DFT results

r2SCAN+SOC run on Pd4Pt2Ge3 (space group Amm2, #38) finished: average volume per atom = 15.2 A^3/atom
r2SCAN run on LaNi2SbC (space group Cmcm, #63) finished: average volume per atom = 17.0 A^3/atom